Simulation summary

According to r2SCAN, monoclinic FeTi6S12 in C2/m has a Fe 3d electron count per atom (filled states) of 6.4, an EF-referenced center of mass of the occupied Fe 3d partial DOS of -3.70 eV, a Ti 3d electron count per atom (filled states) of 2.7, an EF-referenced center of mass of the occupied Ti 3d partial DOS of -3.57 eV, a S 3p electron count per atom (filled states) of 4.6 and an EF-referenced center of mass of the occupied S 3p partial DOS of -3.66 eV. At the r2SCAN level, orthorhombic Mg3In11 in Immm shows an In 5s electron count per atom (filled states) of 1.3, an EF-referenced center of mass of the occupied In 5s partial DOS of -5.04 eV, an In 5p electron count per atom (filled states) of 2.1 and an EF-referenced center of mass of the occupied In 5p partial DOS of -3.21 eV. At the r2SCAN level, HfRh4Si2 in Pnma shows a Hf 5d electron count per atom (filled states) of 2.8, an EF-referenced center of mass of the occupied Hf 5d partial DOS of -3.35 eV, a Rh 4d electron count per atom (filled states) of 8.4, an EF-referenced center of mass of the occupied Rh 4d partial DOS of -3.29 eV, a Si 3p electron count per atom (filled states) of 2.7 and an EF-referenced center of mass of the occupied Si 3p partial DOS of -4.80 eV. According to r2SCAN, tetragonal BaReF8 in P4/nmm has a Ba 5p electron count per atom (filled states) of 6.0, an occupied Ba 5p band center relative to the valence band maximum of -10.87 eV, a Re 5d electron count per atom (filled states) of 3.6, an occupied Re 5d band center relative to the valence band maximum of -6.17 eV, a F 2p electron count per atom (filled states) of 5.5 and an occupied F 2p band center relative to the valence band maximum of -4.11 eV. According to r2SCAN, trigonal LaMgPt2P2 in P-3m1 has a La 5d electron count per atom (filled states) of 2.1, an EF-referenced center of mass of the occupied La 5d partial DOS of -3.26 eV, a La 4f electron count per atom (filled states) of 0.2, an EF-referenced center of mass of the occupied La 4f partial DOS of -2.04 eV, a Pt 5d electron count per atom (filled states) of 9.1 and an EF-referenced center of mass of the occupied Pt 5d partial DOS of -3.78 eV. At the r2SCAN+rVV10 level, Cs3Na2SnP3 in Cmce shows a Cs 5p electron count per atom (filled states) of 5.9, an occupied Cs 5p band center relative to the valence band maximum of -9.40 eV, a Sn 5s electron count per atom (filled states) of 1.3, an occupied Sn 5s band center relative to the valence band maximum of -7.53 eV, a Sn 5p electron count per atom (filled states) of 2.3 and a P 3p electron count per atom (filled states) of 4.4. According to r2SCAN+rVV10, K3CrNp3S8 in R-3m has a K 3p electron count per atom (filled states) of 6.0, an EF-referenced center of mass of the occupied K 3p partial DOS of -14.38 eV, a Cr 3d electron count per atom (filled states) of 4.6, an EF-referenced center of mass of the occupied Cr 3d partial DOS of -2.80 eV, a Np 6d electron count per atom (filled states) of 2.1 and a Np 5f electron count per atom (filled states) of 4.0. According to r2SCAN, monoclinic InAl2SnS6 in C2/c has a Sn 5p electron count per atom (filled states) of 1.8, a S 3p electron count per atom (filled states) of 4.7 and an EF-referenced center of mass of the occupied S 3p partial DOS of -3.65 eV. According to r2SCAN, hexagonal Ta4AuC3 in P63/mmc has a Ta 5d electron count per atom (filled states) of 3.8, an EF-referenced center of mass of the occupied Ta 5d partial DOS of -4.25 eV, an Au 5d electron count per atom (filled states) of 9.5, an EF-referenced center of mass of the occupied Au 5d partial DOS of -4.97 eV, a C 2p electron count per atom (filled states) of 3.4 and an EF-referenced center of mass of the occupied C 2p partial DOS of -5.11 eV. According to r2SCAN, monoclinic Y2Pd2Al3 in C2/m has an Y 4d electron count per atom (filled states) of 2.0, an EF-referenced center of mass of the occupied Y 4d partial DOS of -2.18 eV, a Pd 4d electron count per atom (filled states) of 9.3, an EF-referenced center of mass of the occupied Pd 4d partial DOS of -3.88 eV, an Al 3p electron count per atom (filled states) of 2.3 and an EF-referenced center of mass of the occupied Al 3p partial DOS of -2.87 eV. According to r2SCAN, trigonal Cs3RbOs2O8 in P-3m1 has a Cs 5p electron count per atom (filled states) of 5.9, an occupied Cs 5p band center relative to the valence band maximum of -8.91 eV, a Rb 4p electron count per atom (filled states) of 5.9, an occupied Rb 4p band center relative to the valence band maximum of -11.17 eV, an Os 5d electron count per atom (filled states) of 5.1 and an occupied Os 5d band center relative to the valence band maximum of -6.01 eV. According to r2SCAN+rVV10, orthorhombic InGaP2S8 in P222 has an In 5s electron count per atom (filled states) of 0.9, an occupied In 5s band center relative to the valence band maximum of -6.08 eV, an In 5p electron count per atom (filled states) of 1.5, a Ga 4s electron count per atom (filled states) of 0.9, an occupied Ga 4s band center relative to the valence band maximum of -7.31 eV and a Ga 4p electron count per atom (filled states) of 1.6. At the r2SCAN level, hexagonal Ti2IrGa3 in P63/mmc shows a Ti 3d electron count per atom (filled states) of 2.9, an EF-referenced center of mass of the occupied Ti 3d partial DOS of -1.90 eV, an Ir 5d electron count per atom (filled states) of 8.0, an EF-referenced center of mass of the occupied Ir 5d partial DOS of -3.41 eV, a Ga 4s electron count per atom (filled states) of 1.1 and an EF-referenced center of mass of the occupied Ga 4s partial DOS of -7.32 eV. At the r2SCAN+rVV10 level, monoclinic BiInTeS2 in P21/m shows a Te 5s electron count per atom (filled states) of 1.8, an occupied Te 5s band center relative to the valence band maximum of -10.04 eV, a Te 5p electron count per atom (filled states) of 4.4, an occupied Te 5p band center relative to the valence band maximum of -1.37 eV, a S 3p electron count per atom (filled states) of 4.6 and an occupied S 3p band center relative to the valence band maximum of -2.66 eV. According to r2SCAN+U+rVV10, monoclinic Hg3MoTe2F6 in C2/m has a Hg 5d electron count per atom (filled states) of 9.9, an occupied Hg 5d band center relative to the valence band maximum of -6.58 eV, a Mo 4d electron count per atom (filled states) of 3.4, an occupied Mo 4d band center relative to the valence band maximum of -3.83 eV, a Te 5s electron count per atom (filled states) of 1.9 and an occupied Te 5s band center relative to the valence band maximum of -11.35 eV. According to r2SCAN+rVV10, monoclinic C15H12Br2O in Cc has a Br 4p electron count per atom (filled states) of 5.1 and an occupied Br 4p band center relative to the valence band maximum of -1.37 eV.